Simulation summary

| compound | system | theory | remark | result |
|---|---|---|---|---|
| amorphous InGaZnO_x (In/Ga/Zn molar ratio 4/2/3) | O atom (bonded to 2 In and 2 Zn at 1.97 to 2.31 Å), defect-free, quenched sample 4 | r2SCAN with semicore states | such values missed their lab check; a learned potential made the glass | C_Q (e²qQ/h) of ¹⁷O 2.72 MHz |
| amorphous In-Zn oxide (In:Zn = 2:1) | O atom (bonded to 3 In; 3.59 Å from the defect) at interstitial H (charge +1; as a hydroxyl; nearest metals In at 2.6 Å, Zn at 2.6 Å, In at 2.7 Å, In at 3.1 Å and In at 3.2 Å) | LAK on r2SCAN geometries | such values missed their lab check; a learned potential made the glass; includes a lasting rearrangement of the glass | C_Q (e²qQ/h) of ¹⁷O 3.70 MHz |
| InGaZnO4 in the amorphous phase | O atom (bonded to 1 In, 1 Ga and 1 Zn; 2.74 Å from the defect) at an O vacancy (charge +2; the missing O was bonded to 1 In and 2 Ga; nearest metals In at 2.1 Å, Ga at 2.6 Å, Ga at 2.7 Å, Ga at 2.8 Å and Zn at 3.0 Å) | LAK on r2SCAN geometries | such values missed their lab check; a learned potential made the glass; includes a lasting rearrangement of the glass | C_Q (e²qQ/h) of ¹⁷O 5.60 MHz |
| amorphous InGaO_x (In/Ga = 1/1) | O atom (bonded to 2 In and 2 Ga at 1.91 to 2.16 Å), defect-free, quenched sample 3 | LAK on r2SCAN geometries | such values missed their lab check; a learned potential made the glass | C_Q (e²qQ/h) of ¹⁷O 2.36 MHz |
| amorphous InZnO_x (In/Zn = 1/2) | O atom (bonded to 1 In and 3 Zn; 2.64 Å from the defect) at an O vacancy holding two H (charge 0; as two H on metals; the missing O was bonded to 4 In; nearest metals In at 2.3 Å, In at 2.6 Å, In at 2.6 Å, In at 2.8 Å and Zn at 3.0 Å) | HSE06 on r2SCAN geometries | such values missed their lab check; a learned potential made the glass; the sign means little, as η is near 1 | C_Q (e²qQ/h) of ¹⁷O -1.98 MHz |
| amorphous GaZnO_x (Ga/Zn = 1/2) | O atom (bonded to 1 Ga and 3 Zn; 3.24 Å from the defect) at an O vacancy holding one H (charge -1; as H on metal; the missing O was bonded to 2 Ga and 2 Zn; nearest metals Ga at 1.8 Å, Zn at 2.6 Å, Zn at 2.8 Å, Zn at 3.3 Å and Zn at 3.4 Å) | HSE06 on r2SCAN geometries | such values missed their lab check; a learned potential made the glass; metals trap two of the electrons, and in HSE06 such forms are almost never as stable as charge +1; includes a lasting rearrangement of the glass; the sign means little, as η is near 1 | C_Q (e²qQ/h) of ¹⁷O 2.58 MHz |
| amorphous InGaZnO_x (In/Ga/Zn molar ratio 1/2/1) | O atom (bonded to 1 In, 1 Ga and 2 Zn; 3.91 Å from the defect) at an O vacancy holding one H (charge +1; as H on metal; the missing O was bonded to 1 In, 1 Ga and 1 Zn; nearest metals Ga at 1.8 Å, In at 2.1 Å, Zn at 2.5 Å, Ga at 2.8 Å and Zn at 3.4 Å) | HSE06 on r2SCAN geometries | such values missed their lab check; a learned potential made the glass | C_Q (e²qQ/h) of ¹⁷O 1.47 MHz |
| amorphous InGaZnO_x (In/Ga/Zn molar ratio 3/1/2) | O atom (bonded to 2 In and 1 Zn; to 3 In and 1 Zn without the defect; 2.74 Å from the defect) at interstitial H (charge +1; as a hydroxyl; nearest metals Zn at 2.5 Å, Ga at 2.5 Å, In at 2.6 Å, In at 2.8 Å and In at 2.9 Å) | r2SCAN meta-GGA | such values missed their lab check; a learned potential made the glass | C_Q (e²qQ/h) of ¹⁷O 5.54 MHz; electric field gradient asymmetry parameter 0.44 |
| amorphous InGaZnO_x (In/Ga/Zn molar ratio 5/1/6) | O atom (bonded to 3 In and 1 Zn at 2.01 to 2.32 Å), defect-free, quenched sample 4 | HSE06 on r2SCAN geometries | such values missed their lab check; a learned potential made the glass | C_Q (e²qQ/h) of ¹⁷O 4.02 MHz |
| In2O3 in the amorphous phase | O atom (bonded to 4 In; 3.92 Å from the defect) at interstitial H (charge -1; as H on metal; nearest metals In at 1.8 Å, In at 2.0 Å, In at 2.2 Å, In at 3.0 Å and In at 3.4 Å) | HSE06 on r2SCAN geometries | such values missed their lab check; a learned potential made the glass; usually not the lowest form at this charge; includes a lasting rearrangement of the glass | C_Q (e²qQ/h) of ¹⁷O -3.02 MHz |
| amorphous In-Ga-Zn oxide (In:Ga:Zn = 2:1:2) | O atom (bonded to 2 In and 2 Zn; to 2 In and 1 Zn without the defect; 3.02 Å from the defect) at interstitial H (charge +1; as a hydroxyl; nearest metals Zn at 2.5 Å, Zn at 2.5 Å, Zn at 2.5 Å, In at 2.6 Å and In at 2.7 Å) | r2SCAN meta-GGA | such values missed their lab check; a learned potential made the glass; the structure isn't a minimum in HSE06 | C_Q (e²qQ/h) of ¹⁷O -2.80 MHz; electric field gradient asymmetry parameter 0.66 |
| amorphous In-Ga-Zn oxide (In:Ga:Zn = 1:3:2) | O atom (bonded to 1 In and 2 Ga at 1.85 to 2.17 Å), defect-free, quenched sample 1 | HSE06 on r2SCAN geometries | such values missed their lab check; a learned potential made the glass | C_Q (e²qQ/h) of ¹⁷O 5.22 MHz |
| amorphous GaZnO_x (Ga/Zn = 1/1) | O atom (bonded to 2 Ga and 1 Zn; 3.29 Å from the defect) at an O vacancy holding one H (charge -1; as H on metal; the missing O was bonded to 1 Ga and 3 Zn; nearest metals Ga at 1.5 Å, Zn at 1.7 Å, Zn at 1.8 Å, Zn at 2.0 Å and Ga at 3.3 Å) | HSE06 on r2SCAN geometries | such values missed their lab check; a learned potential made the glass; metals trap two of the electrons, and in HSE06 such forms are almost never as stable as charge +1 | C_Q (e²qQ/h) of ¹⁷O 5.58 MHz |
| amorphous InGaZnO_x (In/Ga/Zn molar ratio 10/1/1) | O atom (bonded to 3 In; to 4 In without the defect; 3.90 Å from the defect) at an O vacancy holding one H (charge -1; as H on metal; the missing O was bonded to 2 In and 1 Ga; nearest metals Ga at 2.0 Å, In at 2.7 Å, In at 3.0 Å, In at 3.1 Å and In at 3.4 Å) | LAK on r2SCAN geometries | such values missed their lab check; a learned potential made the glass; it may ionize in a larger cell; metals trap two of the electrons, and in HSE06 such forms are almost never as stable as charge +1; includes a lasting rearrangement of the glass | C_Q (e²qQ/h) of ¹⁷O 5.82 MHz |
| amorphous InZnO_x (In/Zn = 1/1) | O atom (bonded to 2 In and 2 Zn; to 3 In and 1 Zn without the defect; 2.37 Å from the defect) at an O vacancy holding one H (charge +1; as H on metal; the missing O was bonded to 1 In and 3 Zn; nearest metals Zn at 1.9 Å, Zn at 2.0 Å, Zn at 2.1 Å, Zn at 2.7 Å and In at 3.0 Å) | HSE06 on r2SCAN geometries | such values missed their lab check; a learned potential made the glass; includes a lasting rearrangement of the glass | C_Q (e²qQ/h) of ¹⁷O -2.24 MHz |
| amorphous InGaZnO_x (In/Ga/Zn molar ratio 1/1/4) | O atom (bonded to 1 In, 1 Ga and 2 Zn; 2.80 Å from the defect) at an O vacancy (charge +2; the missing O was bonded to 1 In, 1 Ga and 1 Zn; nearest metals In at 2.2 Å, Zn at 2.3 Å, Ga at 2.8 Å, Zn at 3.1 Å and Zn at 3.4 Å) | r2SCAN meta-GGA | such values missed their lab check; a learned potential made the glass | C_Q (e²qQ/h) of ¹⁷O 2.51 MHz; electric field gradient asymmetry parameter 0.17 |